[LAK] cubic perovskite NiCaH3, r²SCAN geometry: Fermi velocity averaged over the Fermi surface = 7.20 ×10⁵ m/s
[PBEsol] hexagonal Sn5Ir6B2 [P-62m, #189], r²SCAN geometry: Fermi velocity averaged over the Fermi surface = 5.67 ×10⁵ m/s
[PBEsol] rhombohedral Pb3Li8 [R-3m, #166], r²SCAN geometry: Fermi velocity averaged over the Fermi surface = 7.56 ×10⁵ m/s
[r2SCAN + SOC] tetragonal Sn3PdSr [I4mm, #107], r²SCAN geometry: Fermi velocity averaged over the Fermi surface = 8.16 ×10⁵ m/s
[PBEsol] orthorhombic In2RhBa [Cmcm, #63], relaxed using the r2SCAN functional, a the shortest axis and b the longest: Fermi velocity averaged over the Fermi surface = 5.69 ×10⁵ m/s
[LAK] ZrGeSb [P4/nmm], r2SCAN structure: Fermi velocity averaged over the Fermi surface = 7.61 ×10⁵ m/s
[LAK] tetragonal In3Ir [P42/mnm, #136], r²SCAN geometry: Fermi velocity averaged over the Fermi surface = 4.69 ×10⁵ m/s
[PBEsol] NbRh3 [P63/mmc], r2SCAN structure: Fermi velocity averaged over the Fermi surface = 5.25 ×10⁵ m/s
[HSE06] L12 ZrAl3 [Pm-3m, #221], r²SCAN geometry: Fermi velocity averaged over the Fermi surface = 10.1 ×10⁵ m/s
[r2SCAN] α-Ta5Si3, r²SCAN geometry: Fermi velocity averaged over the Fermi surface = 5.63 ×10⁵ m/s
[LAK] orthorhombic Cd2PtBa [Cmcm, #63], relaxed using the r2SCAN functional, a the shortest axis and b the longest: Fermi velocity averaged over the Fermi surface = 6.14 ×10⁵ m/s
[r2SCAN + SOC] orthorhombic IrTaTe4 [Pmn21, #31], r2SCAN-relaxed structure, a < b < c (remark: without dispersion, so weakly bound layers or chains may lie too far apart; its Fermi surface is small, so slight doping could change this greatly): Fermi velocity averaged over the Fermi surface = 2.07 ×10⁵ m/s